[r²SCAN] Al3O4F [Cc]: square root of the per-axis mean-square displacement (MSD) of Al at 0 K = 0.042 Å, square root of the per-axis mean-square displacement (MSD) of O at 0 K = 0.048 Å, square root of the per-axis mean-square displacement (MSD) of F at 0 K = 0.054 Å